the (110) LiGaSiO₄ surface [Pna2₁] (Li termination above O and LiO) was studied in r2SCAN, where its change in distance of the outermost Li atoms from the slab midplane on relaxation equals -0.06 Å.
Within r2SCAN, the (001) Sr₂MgReO₆ surface [C2/m] (half a layer of Mg termination above O) is found to have a change in distance of the outermost Mg atoms from the slab midplane on relaxation of -0.29 Å.
Within r2SCAN+U, the (102) surface of Co2V2O5(SeO3)2 [P21/m] (ending in O over O, 3 O, O4Se, Co2V2O2 and Se) is found to have a change in distance of the outermost O atoms from the slab midplane on relaxation of -0.57 Å.
Within r2SCAN, the (10-14) SrZn(CO₃)₂ surface [R-3] (O termination above O and C) is found to have a change in distance of the outermost O atoms from the slab midplane on relaxation of -0.32 Å.
Within r2SCAN, the (100) Mg₂Rh₅GeB₂ surface [P4/mbm] (Rh termination above Mg) is found to have a change in distance of the outermost Rh atoms from the slab midplane on relaxation of -0.15 Å.
The (103) surface of Ca2Co6P5 [I4/mmm] (ending in half a plane of Co over half a plane of P, P, half a plane of Co and P) was studied in r2SCAN, where its change in distance of the outermost Co atoms from the slab midplane on relaxation equals -0.26 Å.
Within r2SCAN, the (111) surface plane of Mg(NO₃)₂ (magnesium nitrate) [Pa-3] (3 O termination above N₃O₃) is found to have a change in distance of the outermost O atoms from the slab midplane on relaxation of -0.79 Å.
Within r2SCAN+rVV10, the (100) surface plane of ScOI (scandium oxyiodide) [C2/m] (I termination above I and 2 Sc) is found to have a change in distance of the outermost I atoms from the slab midplane on relaxation of 0.01 Å.
Within r2SCAN, the (100) B1 yttrium monoselenide surface (YSe termination above YSe) is found to have a change in distance of the outermost Y atoms from the slab midplane on relaxation of -0.20 Å and a change in distance of the outermost Se atoms from the slab midplane on relaxation of 0.33 Å.
The (110) surface of YBiO4 [C2/c] (ending in O over Y) was studied in r2SCAN, where its change in distance of the outermost O atoms from the slab midplane on relaxation equals 0.12 Å.
The (110) surface of UAu2In [Fm-3m] (ending in UAu2In over UAu2In) was studied in r2SCAN, where its change in distance of the outermost Au atoms from the slab midplane on relaxation equals 0.04 Å, its change in distance of the outermost In atoms from the slab midplane on relaxation equals 0.00 Å and its change in distance of the outermost U atoms from the slab midplane on relaxation equals -0.02 Å.
the (0001) GaAlO₂ surface [R-3m] (half a layer of Ga termination above O) was studied in r2SCAN, where its change in distance of the outermost Ga atoms from the slab midplane on relaxation equals -0.38 Å.